Calculated properties

- Si vacancy near the interface of nitrided SiO2 on the polar faces of 4H-SiC, 3.2 Å into the 4H-SiC from interface 1, the Si face, (0001), of 4H-SiC against nitrided SiO2, at a site bonded to 4 C: r2SCAN meta-GGA (remark: one site in one model; the defect moves or rebonds away from this site; its rebonding leaves an atom further out short of a bond; the same calculation in HSE06 missed its lab check) (+2/+1) charge transition level above the VBM of 4H-SiC 0.64 eV